{"formula": "Sc5Se4S", "sg": "R-3m", "xc": "r²SCAN+rVV10", "calculated VBM–CBM gap [eV]": 0.00}
{"formula": "pyrochlore Ho2V2O7", "xc": "r²SCAN+rVV10", "mass density [g/cm^3]": 7.35, "energy relative to competing phases [meV per atom]": 37}
{"formula": "Ga4SiO8", "sg": "C2/m, no. 12", "xc": "r²SCANh", "E_f [eV atom⁻¹]": -2.27}
{"formula": "Fe6CoAl", "sg": "R3m", "xc": "r²SCAN", "bulk elastic modulus [GPa]": 173}